DFT results

Pd_5 supported on CH3-passivated Si(111), every top-layer Si atom capped by a single CH3, lowest-energy structure found, unreacted with the surface / r2SCAN+rVV10 (remark: this method missed its lab check; may include a change of the surface itself; rests on an intact structure that is metastable against reacting with the surface) / E_bind per atom, free-atom reference (positive = stable) 2.45 eV
Sn_3 on clean α-Al2O3(0001), lowest-energy structure found, unreacted with the surface / GGA-PBEsol (remark: the same calculation in r2SCAN+rVV10 missed its lab check; the program warned about an electronic state) / E_bind per atom, free-atom reference (positive = stable) 2.98 eV
adsorbed nickel cluster of 6 atoms on single-layer MoS2, lowest-energy structure found, unreacted with the surface / HSE06+D3(BJ)//r2SCAN+rVV10 (remark: the same calculation in r2SCAN+rVV10 missed its lab check) / E_bind per atom, free-atom reference (positive = stable) 2.54 eV / E_frag (4 + 2 atoms, fragments adsorbed) 0.37 eV
supported Ni_4 cluster on bare m-HfO2(-111), lowest-energy structure found, unreacted with the surface / rev-vdW-DF2 (remark: the same calculation in r2SCAN+rVV10 missed its lab check; the program warned about an electronic state) / E_bind per atom, free-atom reference (positive = stable) 3.30 eV
adsorbed tin cluster of 3 atoms on clean AlN(10-10), lowest-energy structure found, unreacted with the surface / GGA-PBEsol (remark: the same calculation in r2SCAN+rVV10 missed its lab check; the program warned about an electronic state) / E_bind per atom, free-atom reference (positive = stable) 3.48 eV
adsorbed molybdenum cluster of 4 atoms on single-layer MoTe2, lowest-energy structure found, unreacted with the surface / r2SCAN+rVV10 in VASP (remark: this method missed its lab check) / E_bind per atom, free-atom reference (positive = stable) 2.71 eV
clean distorted cubic TaN(100) surface with an adsorbed Pt_2 cluster, lowest-energy structure found, unreacted with the surface / GGA-PBEsol (remark: the same calculation in r2SCAN+rVV10 missed its lab check; rests on an intact structure that is metastable against reacting with the surface; the program warned about an electronic state; a soft, vacancy-free slab, unlike the real crystal) / E_bind per atom, free-atom reference (positive = stable) 5.46 eV
Mo_2/1T-PtSe2 (monolayer), lowest-energy structure found, unreacted with the surface / HSE06+D3(BJ)//r2SCAN+rVV10 (remark: the same calculation in r2SCAN+rVV10 missed its lab check; rests on an intact structure that is metastable against reacting with the surface) / E_bind per atom, free-atom reference (positive = stable) 2.43 eV
Mo_2 on the (101) surface of α-cristobalite SiO2 bearing 4.9 F atoms per nm², lowest-energy structure found, unreacted with the surface / HSE06+D3(BJ)//r2SCAN+rVV10 (remark: the same calculation in r2SCAN+rVV10 missed its lab check) / E_bind per atom, free-atom reference (positive = stable) 1.47 eV
adsorbed iridium cluster of 6 atoms on single-layer MoSe2, lowest-energy structure found, unreacted with the surface / HSE06+D3(BJ)//r2SCAN+rVV10 (remark: the same calculation in r2SCAN+rVV10 missed its lab check) / E_bind per atom, free-atom reference (positive = stable) 4.32 eV
adsorbed platinum cluster of 2 atoms on single-layer WS2, lowest-energy structure found, unreacted with the surface / GGA-PBEsol (remark: the same calculation in r2SCAN+rVV10 missed its lab check; the program warned about an electronic state) / E_bind per atom, free-atom reference (positive = stable) 3.48 eV
a 3-atom Ni cluster on monolayer 1T-HfS2, lowest form found, unreacted with the surface / rev-vdW-DF2 (remark: the same calculation in r2SCAN+rVV10 missed its lab check; the program warned about an electronic state) / E_bind per atom, free-atom reference (positive = stable) 4.13 eV
adsorbed copper cluster of 2 atoms on clean InP(110), lowest-energy structure found, unreacted with the surface / HSE06+D3(BJ)//r2SCAN+rVV10 (remark: the same calculation in r2SCAN+rVV10 missed its lab check; rests on an intact structure that is metastable against reacting with the surface) / E_bind per atom, free-atom reference (positive = stable) 2.84 eV
3-atom Pt cluster on the unpassivated (001) surface of β-Mo2N-type tetragonal W2N, lowest-energy structure found, unreacted with the surface / GGA-PBEsol (remark: the same calculation in r2SCAN+rVV10 missed its lab check; a much lower form may have been missed; rests on an intact structure that is metastable against reacting with the surface; the program warned about an electronic state; the surface is metastable, as it has a lower form; the flat form isn't level) / E_bind per atom, free-atom reference (positive = stable) 6.56 eV
Ru_4/β-Si3N4(10-10) with surface NH2 and NH densities of 4.5 and 4.5 nm⁻², respectively, lowest-energy structure found, unreacted with the surface / HSE06+D3(BJ)//r2SCAN+rVV10 (remark: the same calculation in r2SCAN+rVV10 missed its lab check; may include a change of the surface itself) / E_bind per atom, free-atom reference (positive = stable) 3.05 eV / E_frag (2 + 2 atoms, fragments adsorbed) 3.03 eV
Pt_3/1T-SnS2 (monolayer), most stable isomer identified, with any surface reaction / GGA-PBEsol (remark: the same calculation in r2SCAN+rVV10 missed its lab check; it reacts with the surface, and a lower structure may well be missing; the program warned about an electronic state) / E_bind per atom, free-atom reference (positive = stable) 6.22 eV
Pt6/Mo(110), lowest-energy structure found, unreacted with the surface / GGA-PBEsol (remark: the same calculation in r2SCAN+rVV10 missed its lab check; the program warned about an electronic state) / E_bind per atom, free-atom reference (positive = stable) 7.13 eV
adsorbed niobium cluster of 5 atoms on clean TiN(100), lowest-energy structure found, unreacted with the surface / GGA-PBEsol (remark: the same calculation in r2SCAN+rVV10 missed its lab check; the program warned about an electronic state) / E_bind per atom, free-atom reference (positive = stable) 6.11 eV
Pt4/Ta(110), lowest-energy structure found, unreacted with the surface / GGA-PBEsol (remark: the same calculation in r2SCAN+rVV10 missed its lab check; the program warned about an electronic state) / E_bind per atom, free-atom reference (positive = stable) 7.67 eV
cluster of 2 Pt atoms on the clean W termination of WC(0001), lowest-energy structure found, unreacted with the surface / GGA-PBEsol (remark: the same calculation in r2SCAN+rVV10 missed its lab check; the program warned about an electronic state) / E_bind per atom, free-atom reference (positive = stable) 7.00 eV
a 2-atom Pt cluster on 4H-SiC(0001), with one H on each top Si atom, lowest form found, including any reaction with the surface / rev-vdW-DF2 (remark: the same calculation in r2SCAN+rVV10 missed its lab check; it reacts with the surface, and a lower structure may well be missing; the program warned about an electronic state) / E_bind per atom, free-atom reference (positive = stable) 4.59 eV
Pt6 adsorbed on clean wurtzite ZnO(10-10), lowest-energy structure found, unreacted with the surface / rev-vdW-DF2 (remark: the same calculation in r2SCAN+rVV10 missed its lab check; rests on an intact structure that is metastable against reacting with the surface; the program warned about an electronic state) / E_bind per atom, free-atom reference (positive = stable) 4.46 eV
a 2-atom Ni cluster on graphene, lowest form found, unreacted with the surface / rev-vdW-DF2 (remark: the same calculation in r2SCAN+rVV10 missed its lab check; the program warned about an electronic state) / E_bind per atom, free-atom reference (positive = stable) 2.00 eV
adsorbed platinum cluster of 4 atoms on clean MgO(100), lowest-energy structure found, unreacted with the surface / GGA-PBEsol (remark: the same calculation in r2SCAN+rVV10 missed its lab check; the program warned about an electronic state) / E_bind per atom, free-atom reference (positive = stable) 4.18 eV
Pt6 cluster on Pt(111), lowest-energy structure found, unreacted with the surface / GGA-PBEsol (remark: the same calculation in r2SCAN+rVV10 missed its lab check; a larger cell may hold a lower, longer shape; the program warned about an electronic state) / E_bind per atom, free-atom reference (positive = stable) 5.68 eV
a 6-atom Sn cluster on W(110), lowest form found, unreacted with the surface / GGA-PBEsol (remark: the same calculation in r2SCAN+rVV10 missed its lab check; a larger cell may hold a lower, longer shape; the program warned about an electronic state) / E_bind per atom, free-atom reference (positive = stable) 4.87 eV
adsorbed tin cluster of 3 atoms on single-layer WSe2, lowest-energy structure found, unreacted with the surface / GGA-PBEsol (remark: the same calculation in r2SCAN+rVV10 missed its lab check; the program warned about an electronic state) / E_bind per atom, free-atom reference (positive = stable) 2.34 eV
Pt 6-mer on monolayer hexagonal BN, lowest-energy structure found, unreacted with the surface / GGA-PBEsol (remark: the same calculation in r2SCAN+rVV10 missed its lab check; the program warned about an electronic state; a cluster changed between flat and heaped in this method; the flat form isn't level) / E_bind per atom, free-atom reference (positive = stable) 4.13 eV